First-principles data

Task: estimate the r2SCAN result for Ra2LuSbO6 [Fm-3m].
Answer: electrons per atom (filled shells, Lu 5d) 1.4, band centre from the valence band top (filled shells, Lu 5d) -2.61 eV, electrons per atom (filled shells, Lu 4f) 14, band centre from the valence band top (filled shells, Lu 4f) -1.75 eV, electrons per atom (filled shells, Sb 5s) 0.7 and band centre from the valence band top (filled shells, Sb 5s) -7.36 eV

Task: estimate the r2SCAN+rVV10 result for Pu(SO4)(TeO3) [P21/c].
Answer: electrons per atom (filled shells, Te 5p) 1.8, band centre from the valence band top (filled shells, Te 5p) -4.17 eV, electrons per atom (filled shells, S 3p) 1.2, band centre from the valence band top (filled shells, S 3p) -6.81 eV, electrons per atom (filled shells, O 2p) 4.8 and band centre from the valence band top (filled shells, O 2p) -3.11 eV

Task: estimate the r2SCAN result for NiAgAl2 [P4/mmm].
Answer: electrons per atom (filled shells, Ni 3d) 9.0, band centre from the Fermi level (filled shells, Ni 3d) -2.57 eV, electrons per atom (filled shells, Ag 4d) 9.7, band centre from the Fermi level (filled shells, Ag 4d) -6.16 eV, electrons per atom (filled shells, Al 3p) 2.5 and band centre from the Fermi level (filled shells, Al 3p) -4.54 eV

Q: What does r2SCAN give for Rh2TiGa [I4/mmm]?
A: The electrons per atom (filled shells, Rh 4d) is 8.3, the band centre from the Fermi level (filled shells, Rh 4d) is -3.21 eV, the electrons per atom (filled shells, Ti 3d) is 2.7, the band centre from the Fermi level (filled shells, Ti 3d) is -2.87 eV, the electrons per atom (filled shells, Ga 4s) is 1.2 and the band centre from the Fermi level (filled shells, Ga 4s) is -7.61 eV.

Task: estimate the r2SCAN result for Ti2NbGa [P4/mmm].
Answer: electrons per atom (filled shells, Ga 4p) 2.6 and band centre from the Fermi level (filled shells, Ga 4p) -2.51 eV

Q: What does r2SCAN give for CuZn2GeSe4 [I-42m]?
A: The electrons per atom (filled shells, Cu 3d) is 9.8, the band centre from the Fermi level (filled shells, Cu 3d) is -2.41 eV, the electrons per atom (filled shells, Zn 3d) is 10, the band centre from the Fermi level (filled shells, Zn 3d) is -7.79 eV, the electrons per atom (filled shells, Ge 4s) is 1.7 and the band centre from the Fermi level (filled shells, Ge 4s) is -8.33 eV.

Q: What does r2SCAN give for SrCa2F6 [I4/mmm]?
A: The electrons per atom (filled shells, F 2p) is 5.8 and the band centre from the valence band top (filled shells, F 2p) is -1.03 eV.

Task: estimate the r2SCAN result for FeNi2Pd5 [Pbam].
Answer: electrons per atom (filled shells, Fe 3d) 6.4, band centre from the Fermi level (filled shells, Fe 3d) -3.92 eV, electrons per atom (filled shells, Ni 3d) 8.7, band centre from the Fermi level (filled shells, Ni 3d) -1.89 eV, electrons per atom (filled shells, Pd 4d) 9.3 and band centre from the Fermi level (filled shells, Pd 4d) -3.07 eV